First-principles data

Calculations on orthorhombic NaBiHf2O6 (Imm2) with LDA (remark: doubtful: it includes the strain energy of another functional's geometry) yield an E_form of -3.01 eV/atom.
With PBEsol, we obtain for Pb2SeTe (I-42d) an E_form of -0.18 eV/atom.